First-principles data

According to r²SCAN, an O atom (bonded to 2 In, 1 Ga and 1 Zn at 1.88 to 2.26 Å) in amorphous InGaZnO4 (cooled at 3 K/ps) (defect-free, quenched sample 7) (remark: such values missed their lab check; a learned potential made the glass) has a C_Q(¹⁷O) of -2.41 MHz and an electric field gradient asymmetry parameter of 0.24.
At the r²SCAN level, an O atom (bonded to 3 In; 3.18 Å from the defect) at an O vacancy holding two H (charge +2; as one H on metal and a hydroxyl; the missing O was bonded to 4 In; nearest metals In at 2.0 Å, In at 2.1 Å, In at 2.7 Å, In at 2.8 Å and In at 3.8 Å) in amorphous In2O3 (a-In2O3) (remark: such values missed their lab check; a learned potential made the glass) shows a C_Q(¹⁷O) of 5.28 MHz and an electric field gradient asymmetry parameter of 0.78.
According to LAK on r2SCAN geometries, an O atom (bonded to 2 Ga and 2 Zn; 2.61 Å from the defect) at interstitial H (charge -1; as H on metal; nearest metals Zn at 1.6 Å, Zn at 1.9 Å, Zn at 2.6 Å, Ga at 2.8 Å and Zn at 3.2 Å) in amorphous In-Ga-Zn oxide (In:Ga:Zn = 1:1:2) (remark: such values missed their lab check; a learned potential made the glass; usually not the lowest form at this charge) has a C_Q(¹⁷O) of 2.69 MHz.
According to r2SCAN with semicore states, an O atom (bonded to 1 In, 1 Ga and 1 Zn at 1.81 to 2.17 Å) (the higher in coupling of 2 such) in amorphous InGaZnO_x (In/Ga/Zn molar ratio 3/1/2) (quenched structure 7, no defects) (remark: such values missed their lab check; a learned potential made the glass) has a C_Q(¹⁷O) of 5.22 MHz.
At the LAK on r2SCAN geometries level, an O atom (neighbours Ga at 1.87 Å (which has 4 O), Ga at 1.90 Å (4 O), In at 2.23 Å (5 O), In at 2.62 Å (5 O); 2.4 Å from the defect) at an O vacancy holding one H (charge +1; as H on metal; the missing O was bonded to 3 In; nearest metals In at 2.0 Å, In at 2.2 Å, In at 2.2 Å, Ga at 3.0 Å and Zn at 3.1 Å) in amorphous InGaZnO_x (In/Ga/Zn molar ratio 4/2/3) (remark: such values missed their lab check; a learned potential made the glass) shows a C_Q(¹⁷O) of 2.89 MHz and an electric field gradient asymmetry parameter of 0.71.
According to HSE06 on r2SCAN geometries, an O atom (bonded to 2 Ga and 1 Zn; 2.76 Å from the defect) at an O vacancy (charge +2; the missing O was bonded to 1 In and 2 Ga; nearest metals Ga at 2.4 Å, In at 2.5 Å, Ga at 2.9 Å, Ga at 2.9 Å and Ga at 3.3 Å) in amorphous In-Ga-Zn oxide (In:Ga:Zn = 1:4:1) (remark: such values missed their lab check; a learned potential made the glass; the sign means little, as η is near 1) has a C_Q(¹⁷O) of -5.00 MHz.
At the HSE06 on r2SCAN geometries level, an O atom (bonded to 2 In and 1 Zn; to 2 In and 2 Zn without the defect; 2.97 Å from the defect) at interstitial H (charge -1; as a hydroxyl; nearest metals Zn at 2.5 Å, In at 2.7 Å, Ga at 2.7 Å, Ga at 2.9 Å and Ga at 3.0 Å) in amorphous InGaZnO_x (In/Ga/Zn molar ratio 2/1/2) (remark: such values missed their lab check; a learned potential made the glass; it may ionize in a larger cell; metals trap two of the electrons, and in HSE06 such forms are almost never as stable as charge +1; includes a lasting rearrangement of the glass) shows a C_Q(¹⁷O) of 4.43 MHz.
At the HSE06 on r2SCAN geometries level, an O atom (bonded to 3 Ga; 2.86 Å from the defect) at interstitial H (charge -1; as a hydroxyl; nearest metals Ga at 2.3 Å, Zn at 2.8 Å, Ga at 3.0 Å, Ga at 3.1 Å and Ga at 3.1 Å) in amorphous Ga-Zn oxide (Ga:Zn = 5:1) (remark: such values missed their lab check; a learned potential made the glass; metals trap two of the electrons, and in HSE06 such forms are almost never as stable as charge +1) shows a C_Q(¹⁷O) of -5.40 MHz.
According to HSE06 on r2SCAN geometries, an O atom (bonded to 1 In, 1 Ga and 1 Zn; 1.61 Å from the defect) at interstitial H (charge -1; as a hydroxyl; nearest metals Ga at 2.5 Å, In at 2.5 Å, In at 2.6 Å, In at 2.7 Å and Zn at 2.8 Å) in amorphous InGaZnO_x (In/Ga/Zn molar ratio 1/1/4) (remark: such values missed their lab check; a learned potential made the glass; it may ionize in a larger cell; metals trap two of the electrons, and in HSE06 such forms are almost never as stable as charge +1; includes a lasting rearrangement of the glass) has a C_Q(¹⁷O) of 2.67 MHz.
According to r²SCAN, an O atom (bonded to 1 In and 2 Zn; 3.94 Å from the defect) at interstitial H (charge -1; as H on metal; nearest metals Zn at 1.7 Å, In at 1.9 Å, Zn at 2.5 Å, Zn at 3.2 Å and In at 3.3 Å) in amorphous oxide of In and Zn in the atomic ratio 1:1 (remark: such values missed their lab check; a learned potential made the glass; usually not the lowest form at this charge) has a C_Q(¹⁷O) of 3.55 MHz and an electric field gradient asymmetry parameter of 0.76.
At the LAK on r2SCAN geometries level, an O atom (neighbours Ga at 1.88 Å (which has 4 O), In at 2.12 Å (5 O), In at 2.27 Å (6 O), In at 2.51 Å (5 O); 2.84 Å from the defect) at an O vacancy holding one H (charge +1; as H on metal; the missing O was bonded to 3 In and 1 Ga; nearest metals In at 2.0 Å, Ga at 2.0 Å, In at 2.7 Å, In at 3.3 Å and Ga at 3.6 Å) in amorphous In-Ga-Zn oxide (In:Ga:Zn = 2:1:1) (remark: such values missed their lab check; a learned potential made the glass) shows a C_Q(¹⁷O) of -1.52 MHz and an electric field gradient asymmetry parameter of 0.68.
According to r²SCAN, an O atom (bonded to 5 In; 2.99 Å from the defect) at interstitial H (charge +1; as a hydroxyl; nearest metals In at 2.4 Å, In at 2.6 Å, In at 2.7 Å, In at 2.7 Å and Ga at 2.9 Å) in amorphous oxide of In and Ga in the atomic ratio 2:1 (remark: such values missed their lab check; a learned potential made the glass) has a C_Q(¹⁷O) of -2.15 MHz and an electric field gradient asymmetry parameter of 0.45.
At the HSE06 on r2SCAN geometries level, an O atom (bonded to 1 In and 3 Ga at 1.87 to 2.30 Å) in amorphous oxide of In and Ga in the atomic ratio 1:1 (quenched structure 2, no defects) (remark: such values missed their lab check; a learned potential made the glass) shows a C_Q(¹⁷O) of 3.37 MHz.
According to HSE06 on r2SCAN geometries, an O atom (bonded to 3 In and 1 Zn; 2.62 Å from the defect) at an O vacancy holding one H (charge -1; as H on metal; the missing O was bonded to 3 In and 1 Zn; nearest metals In at 1.7 Å, Zn at 2.1 Å, In at 2.5 Å, In at 2.6 Å and In at 3.4 Å) in amorphous InGaZnO_x (In/Ga/Zn molar ratio 5/1/3) (remark: such values missed their lab check; a learned potential made the glass; it may ionize in a larger cell; metals trap two of the electrons, and in HSE06 such forms are almost never as stable as charge +1) has a C_Q(¹⁷O) of 2.19 MHz.
According to r²SCAN, an O atom (bonded to 2 In and 2 Ga; 2.82 Å from the defect) at interstitial H (charge -1; as a hydroxyl; nearest metals Ga at 2.4 Å, In at 2.6 Å, Ga at 2.6 Å, In at 3.0 Å and Zn at 3.1 Å) in amorphous InGaZnO_x (In/Ga/Zn molar ratio 2/3/1) (remark: such values missed their lab check; a learned potential made the glass; metals trap two of the electrons, and in HSE06 such forms are almost never as stable as charge +1) has a C_Q(¹⁷O) of 2.92 MHz and an electric field gradient asymmetry parameter of 0.27.
At the LAK on r2SCAN geometries level, an O atom (bonded to 1 In and 2 Ga; 2.64 Å from the defect) at interstitial H (charge +1; as a hydroxyl; nearest metals In at 2.4 Å, Ga at 2.6 Å, In at 2.7 Å, In at 2.9 Å and Ga at 3.2 Å) in amorphous oxide of In and Ga in the atomic ratio 3:1 (remark: such values missed their lab check; a learned potential made the glass) shows a C_Q(¹⁷O) of 5.88 MHz.